DFT results

Formula & Theory & Remark & Result \\
\hline
Fd-3m LaMg2(111) on Cmcm Ta3N5(001) & r²SCAN+rVV10 with HSE06 band edges & this method failed a lab check: a barrier's change between two metals on one substrate & electron barrier -0.0249 eV; hole barrier 2.26 eV \\
hexagonal Ru(0001)/rhombohedral Ba$_{2}$NF(0001) & r²SCAN+rVV10 with HSE06 band edges & this method failed a lab check: a barrier's change between two metals on one substrate & electron barrier 1.25 eV; hole barrier 0.591 eV \\
monolayer SnS on Mo(100) & r²SCAN+rVV10 with HSE06 band edges & the sheet didn't stay whole; this method failed a lab check: a barrier's change between two contacts, against spectra & electron barrier 0.962 eV; hole barrier 1.18 eV \\
B$_{27}$-TiB(001)/sodalite-type Ca$_{4}$Al$_{6}$O$_{13}$(100) & r²SCAN+rVV10 with HSE06 band edges & this method failed a lab check: a barrier's change between two metals on one substrate & electron barrier 0.789 eV; hole barrier 4.81 eV \\
Fm-3m TiN(100) on R-3 BaSnF6(11-20) & r²SCAN+rVV10 with HSE06 band edges & this method failed a lab check: a barrier's change between two metals on one substrate & electron barrier 1.01 eV; hole barrier 6.74 eV \\
Fm-3m Cu(111) on Cmc21 Ag5SbS4(010) & r²SCAN+rVV10 with HSE06 band edges & this method failed a lab check: a barrier's change between two metals on one substrate & electron barrier 0.938 eV; hole barrier 0.542 eV \\
trigonal Co$_{2}$AlSi$_{2}$(0001)/rhombohedral ZnGeO$_{3}$(0001) & r²SCAN+rVV10 with HSE06 band edges & this method failed a lab check: a barrier's change between two metals on one substrate & electron barrier 0.731 eV; hole barrier 3.73 eV \\
CrB-type NiB(010)/rhombohedral InGaZnO$_{4}$(11$\bar{2}$0) & r²SCAN+rVV10 with HSE06 band edges & this method failed a lab check: a barrier's change between two metals on one substrate & electron barrier 0.521 eV; hole barrier 2.47 eV \\
Pb(111)/CaO(001) & r²SCAN+rVV10 with HSE06 band edges & - & electron barrier 2.96 eV \\
Au(111) on BaWO4(001) (scheelite structure) & r²SCAN+rVV10 with HSE06 band edges & - & electron barrier 3.02 eV \\
orthorhombic Y$_{3}$Ge$_{5}$(001)/tetragonal BaTiO$_{3}$(100) & r²SCAN+rVV10 with HSE06 band edges & this method failed a lab check: a barrier's change between two metals on one substrate & electron barrier 0.227 eV; hole barrier 3.06 eV \\
P-6m2 NbN(10-10) on I4/mmm Ba4Sb2O(001) & r²SCAN+rVV10 with HSE06 band edges & this method failed a lab check: a barrier's change between two metals on one substrate & electron barrier 1.29 eV; hole barrier -0.337 eV \\
Pmmn RuB2(110) on Pnma SrY2O4(001) & r²SCAN+rVV10 with HSE06 band edges & this method failed a lab check: a barrier's change between two metals on one substrate & electron barrier 1.85 eV; hole barrier 3.45 eV \\
Pm-3m AuZn(100) on P4/mmm TlAlF4(001) & r²SCAN+rVV10 with HSE06 band edges & this method failed a lab check: a barrier's change between two metals on one substrate & electron barrier 2.63 eV; hole barrier 2.64 eV \\
fcc Ag(111)/cubic MgRh$_{2}$O$_{4}$(111), lattice match 3 & r²SCAN+rVV10 with HSE06 band edges & this method failed a lab check: a barrier's change between two metals on one substrate & electron barrier 1.80 eV; hole barrier 1.32 eV \\
bcc Ta(110)/tetragonal LuPO$_{4}$(110) & r²SCAN+rVV10 with HSE06 band edges & this method failed a lab check: a barrier's change between two metals on one substrate & electron barrier 2.71 eV; hole barrier 5.58 eV \\
V$_{3}$Si in contact with InP(100) & r²SCAN with HSE06 band edges & this method failed a lab check: a barrier's change between two contacts on one III–V crystal; this method failed a lab check: a barrier's change between two nitrides or other such compounds on Si or Ge & electron barrier 0.516 eV; hole barrier 0.820 eV \\
tetragonal TiH$_{2}$(101)/tetragonal AgYTe$_{2}$(101) & r²SCAN+rVV10 with HSE06 band edges & this method failed a lab check: a barrier's change between two metals on one substrate & electron barrier 0.463 eV; hole barrier 0.974 eV \\
hexagonal Nb$_{4}$AlC$_{3}$(0001)/cubic CuI(111)A & r²SCAN+rVV10 with HSE06 band edges & this method failed a lab check: a barrier's change between two metals on one substrate & electron barrier 1.02 eV; hole barrier 1.54 eV \\
NiGa on InAlP2(110) & r²SCAN with HSE06 band edges & this method failed a lab check: a barrier's change between two contacts on one III–V crystal; this method failed a lab check: a barrier's change between two nitrides or other such compounds on Si or Ge & electron barrier 1.01 eV; hole barrier 1.23 eV \\
fcc Au(100)/cubic CrN(100) & r²SCAN+rVV10 with HSE06 band edges & this method failed a lab check: a barrier's change between two metals on one substrate & electron barrier 0.505 eV; hole barrier 1.11 eV \\
L12 CuAu$_{3}$(100)/tetragonal CdZnTe$_{2}$(001) [zincblende (100)] & r²SCAN+rVV10 with HSE06 band edges & this method failed a lab check: a barrier's change between two metals on one substrate & electron barrier 0.705 eV; hole barrier 0.824 eV \\
hexagonal NbAu$_{2}$(10$\bar{1}$0)/rhombohedral Ga$_{3}$PO$_{7}$(11$\bar{2}$0) & r²SCAN+rVV10 with HSE06 band edges & this method failed a lab check: a barrier's change between two metals on one substrate & electron barrier 1.36 eV; hole barrier 4.10 eV \\
Zr in contact with InAlAs$_{2}$(001) & r²SCAN with HSE06 band edges & this method failed a lab check: a barrier's change between two contacts on one III–V crystal; this method failed a lab check: a barrier's change between two nitrides or other such compounds on Si or Ge & electron barrier 0.408 eV; hole barrier 0.952 eV \\
bcc Na(110)/zinc-blende ZnTe(110) & r²SCAN+rVV10 with HSE06 band edges & this method failed a lab check: a barrier's change between two metals on one substrate & electron barrier 1.31 eV; hole barrier 0.724 eV \\
Rh(001)/Ti-ended CaTiO$_{3}$(010) & r²SCAN+rVV10 with HSE06 band edges & - & electron barrier 0.864 eV \\
P63/mmc Sr(0001) on P-3m1 CaZn2As2(0001), fit 3 & r²SCAN+rVV10 with HSE06 band edges & this method failed a lab check: a barrier's change between two metals on one substrate & electron barrier 0.676 eV; hole barrier 0.537 eV \\
monolayer MoTe2 on Ir(111) & r²SCAN+rVV10 with HSE06 band edges & this method failed a lab check: a barrier's change between two contacts, against spectra & electron barrier 0.789 eV; hole barrier 0.587 eV \\
cubic RuAl(100)/cubic SrO(100) & r²SCAN+rVV10 with HSE06 band edges & this method failed a lab check: a barrier's change between two metals on one substrate & electron barrier 1.67 eV; hole barrier 3.11 eV \\
bcc Mo(110)/tetragonal BaHfN$_{2}$(001) & r²SCAN+rVV10 with HSE06 band edges & this method failed a lab check: a barrier's change between two metals on one substrate & electron barrier 1.78 eV; hole barrier 0.361 eV \\
tetragonal ZrAl$_{3}$(101)/hexagonal AcBr$_{3}$(10$\bar{1}$1) & r²SCAN+rVV10 with HSE06 band edges & this method failed a lab check: a barrier's change between two metals on one substrate & electron barrier 1.44 eV; hole barrier 3.49 eV \\
Fm-3m TiN(100) on F-43m GaP(110) & r²SCAN+rVV10 with HSE06 band edges & this method failed a lab check: a barrier's change between two metals on one substrate & electron barrier 1.04 eV; hole barrier 1.17 eV \\